Calculated properties

formula	system	functional	remark	⟨ECoN⟩ of La	average nearest-neighbor bond length of La [Å]	average Bader charge of La [e]	shortest lanthanum–hydrogen distance [Å]	mean bond-vector change far from the dopant atoms [Å]
unsupported 6-cation-layer (100) slab cleaved from ferroelectric o-HfO$_2$ (Pca21)	polar axis c, 1×2 cell, bare, doped with 1 La for Hf and 1 interstitial H per 51 Å² cell, dopants in the middle layers	r2SCAN+rVV10	not checked against measurements; the doped film is only metastable	6.8	2.388	2.16	2.61	0.07